Computed values

1. zinc-blende ZnS(110), one H2S per top Zn site, one third split into SH and H, reaction S-H* + InMe3 → S-InMe2* + CH4 (first ligand exchange), A = 1.22 nm² per surface cell: r²SCAN+rVV10 bond distance of the new In-S bond in the product state 2.62 Å